DFT results

Ru<sub>4</sub>HfSi<sub>3</sub> in No. 229
functional: r²SCAN
B<sub>0</sub>: 264 GPa

SrCaSc<sub>4</sub>O<sub>8</sub> in No. 216, ε<sub>biax</sub> = +2.25% in the (110) plane
functional: HSE06+BSE
binding energy of the first direct exciton: 0.737 eV
BSE refractive index at 589 nm: 2.043